Q: What does r2SCAN give for La8Au2Ga (space group C2/m)?
A: The Fermi-level DOS including spin-orbit effects is 0.85 per eV per atom.

Task: estimate the r2SCAN+rVV10 result for LaYSe3 (space group Pmmn).
Answer: number of electrons in occupied 5d states per La atom 1.7, number of electrons in occupied 4f states per La atom 0.2, centre of gravity of the occupied La 4f states with respect to the top of the valence band -1.52 eV, number of electrons in occupied 4d states per Y atom 1.8, number of electrons in occupied 4p states per Se atom 4.7 and centre of gravity of the occupied Se 4p states with respect to the top of the valence band -2.25 eV

Q: What does HSE06 give for Cs2AgRhBr6 (space group Fm-3m)?
A: The calculated Eg^dir is 1.69 eV, the calculated E_gap with SO coupling is 1.40 eV and the calculated lowest direct bandgap including spin-orbit interaction is 1.56 eV.

Task: estimate the r2SCAN result for Rh5CuIn6 (space group P2/m).
Answer: real dielectric function ε1(633 nm) -1.7 and imaginary part of the relative permittivity at 633 nm 13

Task: estimate the r2SCAN result for Zr2Ni2SnSb (space group I-42d).
Answer: average volume of zirconium atoms by Bader partitioning 15.1 Å^3, average volume of nickel atoms by Bader partitioning 16.3 Å^3, average volume of tin atoms by Bader partitioning 24.9 Å^3 and average volume of antimony atoms by Bader partitioning 26.4 Å^3

Q: What does r2SCAN give for MgCrFe2B4 (space group Pmmm)?
A: The modulus of rigidity (G) is 136 GPa, the Young's modulus is 320 GPa, the Poisson's ratio is 0.17, the D_calc is 5.28 g/cc, the bulk modulus B is 162 GPa and the universal anisotropy index (5G_V/GR + KV/KR − 6) is 0.13.

Task: estimate the r2SCAN result for Sc2RuPtGa4 (space group Amm2).
Answer: resistivity–mean free path product along the worst axis 19.3 ×10⁻¹⁶ Ω m²

Task: estimate the r2SCAN result for La2Pd4InGa (space group P-3m1).
Answer: volume-normalized absorption cross section of a small nanosphere in water (400–700 nm) 24 μm²/μm³ and volume-normalized absorption cross section of a small nanosphere in water (700–1350 nm) 6.0 μm²/μm³

Task: estimate the r2SCAN result for Cr4GaAl (space group Cmmm).
Answer: shortest Cr–Cr distance 2.52 angstrom, NN Cr–Al separation 2.63 angstrom and NN Cr–Ga separation 2.63 angstrom

Q: What does r2SCAN+U give for V4Mo2O13 (space group P1)?
A: The NV (300 K) is 1.7e+20 per cm³, the energy offset ΔE to the next same-spin valence band is 0.19 eV and the E_VBM − E_VBM(opposite spin) is 2.43 eV.

Q: What does r2SCAN+U give for Mg7Mn5O12 (space group P3m1)?
A: The me* in the ab plane is 0.38 m_e and the electron effective mass along [001] is 7.6 m_e.

Q: What does r2SCAN+U give for Li2CrF6 (space group P21/c)?
A: The spin splitting between the valence band edges is 1.24 eV and the width of the fully spin-polarized energy window above the CBM is 1.52 eV.

Q: What does r2SCAN+U give for RbBaPuO4 (space group I4mm)?
A: The electric field gradient (EFG) Vzz at rubidium nuclei is -2.13 ×10²¹ V/m², the EFG asymmetry (Rb) is 0.00, the unsigned quadrupole coupling constant (QCC) of Rb is 6.86 MHz, the maximum rubidium nuclear quadrupole resonance (NQR) frequency is 3.43 MHz, the electric field gradient (EFG) Vzz at barium nuclei is -7.97 ×10²¹ V/m² and the EFG asymmetry (Ba) is 0.01.

Q: What does r2SCAN give for Ti3Sb (space group I4/mcm)?
A: The elastic constant C11 is 222 GPa, the elastic constant C12 is 79.1 GPa, the elastic constant C13 is 54.7 GPa, the elastic constant C33 is 203 GPa, the elastic constant C44 is 42.0 GPa and the elastic constant C66 is 84.0 GPa.

Task: estimate the r2SCAN result for semi-Heusler copper manganese antimonide.
Answer: interband ε2 at 3 eV 20 and interband ε2 at 5 eV 9.2

Task: estimate the r2SCAN+SOC result for SrSnN2 (space group I-42d).
Answer: spin splitting of the valence band 0.00 meV and conduction-band spin splitting Δc 0.00 meV

Q: What does r2SCAN give for HfZr3Sb4 (space group P3m1)?
A: The real dielectric function ε1(633 nm) is 2.0 and the imaginary part of the relative permittivity at 633 nm is 13.

Q: What does r2SCAN give for SmPtSn (space group P-62m)?
A: The electric field gradient (EFG) Vzz at tin nuclei is 8.21 ×10²¹ V/m² and the EFG asymmetry (Sn) is 0.39.

Task: estimate the r2SCAN+rVV10 result for Tb4SiBr6 (space group Pbam).
Answer: electric field gradient (EFG) Vzz at silicon nuclei -0.53 ×10²¹ V/m² and EFG asymmetry (Si) 0.17

Task: estimate the r2SCAN result for HfV3Ga2N2 (space group P3m1).
Answer: formation energy -0.9 eV/atom

Task: estimate the r2SCAN result for CaSc2SiN4 (space group Cmcm).
Answer: CBM effective mass 0.49 m_e

Q: What does r2SCAN give for BaSr2Ag2 (space group P4/mbm)?
A: The number of electrons in occupied 5p states per Ba atom is 6.0, the EF-referenced center of mass of the occupied Ba 5p partial DOS is -14.39 eV, the number of electrons in occupied 4d states per Ag atom is 9.9 and the EF-referenced center of mass of the occupied Ag 4d partial DOS is -4.94 eV.

Task: estimate the r2SCAN result for Sc4Co2CuGa (space group R-3m).
Answer: modulus of rigidity (G) 56.3 GPa, Young's modulus 141 GPa, Poisson's ratio 0.25, D_calc 5.31 g/cc, bulk modulus B 93.7 GPa and universal anisotropy index (5G_V/GR + KV/KR − 6) 0.42

Q: What does r2SCAN give for HfRuSn (space group Pnma)?
A: The number of electrons in occupied 5d states per Hf atom is 2.9, the EF-referenced center of mass of the occupied Hf 5d partial DOS is -2.59 eV, the number of electrons in occupied 4d states per Ru atom is 7.5, the EF-referenced center of mass of the occupied Ru 4d partial DOS is -2.52 eV, the number of electrons in occupied 5s states per Sn atom is 1.3 and the EF-referenced center of mass of the occupied Sn 5s partial DOS is -8.51 eV.